First-principles data

DFT-PBEsol gives a (10-10) slab of hcp Y (12.5 Å slab) a surface energy γ of 1.1 J/m^2.

MACE-MPA-0+D3(BJ) (machine-learned potential) predicts that a (100) slab of tetragonal ordered Hg0.8Zn0.2Te (space group I-4m2) (7.0 Å slab) has a surface energy γ of 0.3 J/m^2.

DFT-PBE gives a (100) slab of tetragonal ordered Ga0.8Al0.2N (space group I-4) (3.5 Å slab) (remark: doubtful: it includes the strain energy of another functional's geometry) a surface energy γ of 2.7 J/m^2.

vdW-DF-cx gives the (110) surface of ZrPdSn (space group F-43m) (11.2 Å film) (remark: doubtful: it includes the strain energy of another functional's geometry) a surface energy γ of 2.0 J/m^2.

DFT-PBEsol gives a (001) slab of rammelsbergite (NiAs2) (space group Pnnm) (3.6 Å slab) a surface energy γ of 1.1 J/m^2.

DFT-PBEsol gives a (10-10) slab of hexagonal Ta2NbN3 (space group P-62m) (4.5 Å slab) a surface energy γ of 3.6 J/m^2.

DFT-PBE predicts that a (11-20) slab of trigonal Al4PBi2Sb (space group P3m1) (8.7 Å slab) has a surface energy γ of 0.3 J/m^2.

DFT-PBE gives the (11-20) surface of Zr2CSe (space group R-3m) (3.5 Å film) (remark: doubtful: it includes the strain energy of another functional's geometry) a surface energy γ of 1.4 J/m^2.

DFT-PBE gives a (100) slab of tetragonal In2GaN3 (space group I-4m2) (3.4 Å slab) a surface energy γ of 0.8 J/m^2.

DFT (LDA) gives a (11-20) slab of trigonal NiCo2Ge2 (space group P3m1) (7.7 Å slab) a surface energy γ of 1.9 J/m^2.

PET-OMAD-S (machine-learned potential) gives a (010) slab of orthorhombic Hf2ZrCN2 (space group Imm2) (9.2 Å slab) a surface energy γ of 1.6 J/m^2.

DFT-PBE gives a (11-20) slab of rhombohedral AlBAsSb (space group R3m) (7.8 Å slab) a surface energy γ of 0.1 J/m^2.

r2SCAN+D3(BJ) predicts that a (110) slab of tetragonal CsTlClI (space group P4mm) (6.8 Å slab) (remark: doubtful: it includes the strain energy of another functional's geometry) has a surface energy γ of 0.1 J/m^2.

PET-MAD-S 1.6+D3(BJ) (machine-learned potential) gives a (100) slab of orthorhombic ZrO2 (space group Pca21) (5.3 Å slab) a surface energy γ of 1.6 J/m^2. Experimentally, ZrO2 (monoclinic, P21/c) has a mean surface energy of 2.9 J/m² (surface enthalpy, hydrated surface, averaged over facets, calorimetry on nanoparticles).

DFT-PBEsol predicts that a (010) slab of monoclinic InGa3AsPSb2 (space group Cm) (6.3 Å slab) has a surface energy γ of 0.6 J/m^2.

DFT-PBE predicts that a (100) slab of tetragonal YB4 (space group P4/mbm) (3.5 Å slab) (remark: doubtful: it includes the strain energy of another functional's geometry) has a surface energy γ of 2.2 J/m^2.

CHGNet 0.3.0 (machine-learned potential) predicts that a (10-10) slab of rhombohedral PdNi (space group R-3m) (3.8 Å slab) has a surface energy γ of 1.4 J/m^2.

DFT-r2SCAN predicts that a (100) slab of orthorhombic Ga4AlPAs4 (space group Imm2) (8.0 Å slab) has a surface energy γ of 0.8 J/m^2.

DFT (LDA) predicts that a (110) slab of cubic GaSb (4.4 Å slab) (remark: doubtful: it includes the strain energy of another functional's geometry) has a surface energy γ of 0.5 J/m^2.

DFT-PBE gives the (010) surface of Ta2NbC3 (space group Immm) (8.9 Å film) (remark: doubtful: it includes the strain energy of another functional's geometry) a surface energy γ of 1.5 J/m^2.

DFT-PBEsol predicts that a (001) slab of monoclinic Cr3S4 (16.2 Å slab) (remark: doubtful: it includes the strain energy of another functional's geometry) has a surface energy γ of 1.2 J/m^2.

DFT-PBE gives the (100) surface of Ga3Al2P3As2 (space group Imm2) (5.9 Å film) (remark: doubtful: it includes the strain energy of another functional's geometry) a surface energy γ of 0.8 J/m^2.

DFT-PBEsol predicts that a (0001) slab of rhombohedral GeSb2Se2Te2 (space group R-3m) (13.0 Å slab) has a surface energy γ of 0.3 J/m^2.

SevenNet-0 (machine-learned potential) gives a (100) slab of tetragonal NaYBi (space group I4/mmm) (4.8 Å slab) a surface energy γ of 0.4 J/m^2.